First-principles data

Compound	Symmetry	System	Functional	Valence band maximum below the vacuum level [eV]
FeNb₂O₆ (ferrous niobate)	C2/m	(001) slab, d_slab = 17.9 Å	r2SCAN+rVV10	3.7